Calculated properties

| Formula | System | Functional | Remark | Energy of the passivation reaction with respect to free Cl2 molecules, for a Fermi level at the center of the Si bandgap (negative values exothermic) [eV] | E(products) − E(reactants) for passivation by HCl yielding 1/2 H2, with εF at silicon midgap [eV] |
|---|---|---|---|---|---|
| Si_3≡Si• + Cl near the HfSiO4/Si(001) interface | 0.6 Å deep in Si, interface 2, bottom Si(001)/HfSiO4 interface | HISS | one site in one model; the site was built around H, so may be tight; a lower structure may be missing; not checked against measurements | -2.65 | -1.63 |